Simulation summary

* TiNbTc (Pnma): r²SCAN ρ 8.22 g/cm3, energy above the lowest-energy combination of other phases -4 meV per atom, cohesive energy 6.17 eV per atom, density of states at the Fermi energy 0.85 per eV per atom
* Cs3Fe3O4(SeO3)2 (C2): GGA-PBE ρ 3.45 g/cm3, energy above the lowest-energy combination of other phases 5 meV per atom, cohesive energy 4.29 eV per atom